Calculated properties

## triclinic C₁₁H₁₃FN₂O₅ (#2)
r²SCAN+rVV10 results
volume: 8.6 Å³/atom

## rhombohedral KCd₂Zn₂P₃ (#166)
r2SCAN results
states at the Fermi level per eV per atom of its element (Cd 4d): 0.003
states at the Fermi level per eV per atom of its element (Zn 3d): 0.001
states at the Fermi level per eV per atom of its element (P 3p): 0.033

## hexagonal In (#194)
r2SCAN results
remark: metallic, and in good metals electrons carry most of the heat
bulk over shear modulus: 10.9
longitudinal sound speed: 2.55 km/s
transverse sound speed: 0.73 km/s
mean sound speed: 0.83 km/s
Debye temperature: 83 K
minimum lattice thermal conductivity: 0.25 W/(m K)
experiment: In (I4/mmm): transverse speed of sound = 0.74 km/s (293 K), Debye temperature = 111 K; In (tetragonal, I4/mmm): longitudinal speed of sound = 2460 m/s (293 K)

## ScFe2Ga2C (P4/mmm)
r2SCAN results
absorption of a small sphere in water (400 to 700 nm): 15 μm²/μm³
absorption of a small sphere in water (700 to 1350 nm): 6.2 μm²/μm³

## orthorhombic NpI₃ (#63)
HSE06 results
theoretical least direct gap: 2.71 eV

## Hf3TaRh2 (P4/mmm)
r2SCAN results
plasma frequency: 4.80 eV
rms Fermi velocity: 5.29 ×10⁵ m/s
resistivity times mean free path: 11.5 ×10⁻¹⁶ Ω m²
lowest plasma frequency: 2.40 eV
highest plasma frequency: 5.63 eV
resistivity times mean free path along best axis: 8.45 ×10⁻¹⁶ Ω m²

## Pd8Sn2Se (C2/m)
r2SCAN results
formation energy: -0.38 eV/atom

## hexagonal EuHg₂ (#191)
r2SCAN results
shear modulus: 16.8 GPa
Young's modulus: 44.5 GPa
Poisson ratio: 0.32
density: 11.5 g/cm³
hydrostatic bulk modulus: 36.6 GPa
universal anisotropy index: 1.3